{"compound": "CdZnSSe", "space_group": "No. 25", "method": "PBEsol", "θ_D^el [K]": 244.1}
{"compound": "IrCo₂NiSi₈", "space_group": "No. 160", "method": "PBE", "electronic density of states near the Fermi level (within about 0.4 eV) [states/eV per atom]": 0.279}